Computed values

Calculations on yttrium titanium oxide (YTi15O24) (No. 1) with r²SCAN+U yield a density of 4.38 g/cm³ and an energy above competing phases of 13 meV/atom.

Calculations on manganese aluminum silicide (MnAlSi2) (No. 11) with r2SCAN meta-GGA yield a density of 3.72 g/cm³, an energy above competing phases of 166 meV/atom, a cohesive energy of 4.11 eV/atom and a states at Fermi level of 0.36 per eV per atom.

With r2SCAN meta-GGA, we obtain for gallium aluminum oxide (Ga3Al10O17) (No. 2) a density of 3.96 g/cm³, an energy above competing phases of 108 meV/atom, a cohesive energy of 5.97 eV/atom and a states at Fermi level of 0.02 per eV per atom.

With r2SCAN meta-GGA, we obtain for sodium barium gallium arsenide (Na3Ba3GaAs4) (No. 186) a density of 4.23 g/cm³, an energy above competing phases of 8 meV/atom and a cohesive energy of 3.14 eV/atom.

Calculations on AgAu2NpSe6 (C2/m) with r²SCAN+rVV10 yield a density of 8.53 g/cm³, an energy above competing phases of 142 meV/atom, a cohesive energy of 3.62 eV/atom and a states at Fermi level of 0.33 per eV per atom.

Calculations on Ti9In3O2 (C2/m) with r2SCAN meta-GGA yield a density of 6.12 g/cm³, an energy above competing phases of 38 meV/atom, a cohesive energy of 4.90 eV/atom and a states at Fermi level of 0.45 per eV per atom.

With r²SCAN+rVV10, we obtain for LaBN2 (No. 2) a density of 5.85 g/cm³, an energy above competing phases of -13 meV/atom and a cohesive energy of 6.65 eV/atom.

With r²SCAN+rVV10, we obtain for Mg3TeO5 (P21/m) a density of 4.49 g/cm³, an energy above competing phases of 57 meV/atom and a cohesive energy of 4.85 eV/atom.